First-principles data

Mn substituting for Al at the Σ3 (111)[1-10] symmetric tilt grain boundary in CsCl-type RuAl, substituting on the most compressed Al site, one solute atom per 0.62 nm²
functional: r²SCAN
remark: not checked against measurements
segregation energy relative to a substitutional site in bulk RuAl (negative = favorable segregation): 0.01 eV